r2SCAN gives InAlGa₂As₄ (space group I-4) a volume of 24.1 Å³ per atom. PBEsol predicts that MnAl2Si (space group P63/mmc) has a density of states within about 0.2 eV of the Fermi level of 0.435 states/eV per atom, a shear modulus (Hill average) of 88.91 GPa, a Young's modulus (Hill average) of 222.5 GPa, an elastic constant C11 of 299.9 GPa, an elastic constant C12 of 139.4 GPa and an elastic constant C13 of 57.57 GPa.